formula; space group; method; remark; length of lattice vector c [angstrom]
Al2AsSb; P3m1; DFT (PBEsol); doubtful; 20.67